DFT results

With TASK, we obtain for an O vacancy near the interface of the (001) face of monoclinic ZrO2 on amorphous SiO2 (0.5 Å into monoclinic ZrO2 from interface 2, site bonded to 1 Si + 2 Zr) (remark: one site in one model; a metastable level in HSE06; a nearby site is lower; a lower state of another sort isn't counted; the same calculation in HSE06 missed its lab check) an E_t − E_V (+2/+1, m-ZrO2) of 4.33 eV.